Computed values

1. rhombohedral ordered Hg0.5Zn0.5Se [No. 160]: r2SCAN shear modulus 19 GPa, modulus of elasticity 52 GPa